harmonic transition-state theory on rev-vdW-DF2 predicts that cleavage of hydrogen from surface-bound AlH₂Cl, with AlHCl and H both staying adsorbed, on NiAl(100) terminated by aluminum (remark: this method missed its lab check on barriers) has a log10 kf(200 °C) in s⁻¹ of 9.4, a log10 kf(300 °C) in s⁻¹ of 10.1, a log10 kf(400 °C) in s⁻¹ of 10.6, a lg(k_rev/s⁻¹) at 300 °C, site-normalised, unit coverages of 8.3 and a common logarithm of the reaction probability per molecule striking the surface from the gas at 300 °C of 0.0.

LAK on r2SCAN geometries gives an O atom (bonded to 2 In and 2 Zn; 2.84 Å from the defect) at an O vacancy holding two H (charge 0; as two H on metals; the missing O was bonded to 1 In and 2 Zn; nearest metals Zn at 2.0 Å, In at 2.1 Å, Zn at 2.3 Å, In at 3.4 Å and In at 3.4 Å) in amorphous In-Zn oxide (In:Zn = 2:1) (remark: such values missed their lab check; a learned potential made the glass) a ¹⁷O quadrupole coupling constant (C_Q) of -2.05 MHz.